DFT results

1. zinc germanium nitride (space group #156): PET-OMat-S+D3(BJ) (machine-learned potential) energy relative to the Pna21 phase 187.4 meV atom⁻¹
2. magnesium silicon nitride (space group #166): DFT-PBE (remark: doubtful: it includes the strain energy of another functional's geometry) energy relative to the Pna21 phase 273.1 meV atom⁻¹
3. scandia (space group #160): DFT-PBE (remark: doubtful: it includes the strain energy of another functional's geometry) energy relative to the Pna21 phase 52.44 meV atom⁻¹
4. quartz (silicon dioxide) (space group #154): rigid-ion Morse (force field) (remark: doubtful) energy relative to the Pna21 phase -68.86 meV atom⁻¹
5. aluminum oxide (space group #148): PBE+D3 (remark: doubtful: it includes the strain energy of another functional's geometry) energy relative to the Pna21 phase 47.46 meV atom⁻¹
6. zinc dichloride (space group #166): r2SCAN+D3(BJ) (remark: doubtful: it includes the strain energy of another functional's geometry) energy relative to the Pna21 phase 25.55 meV atom⁻¹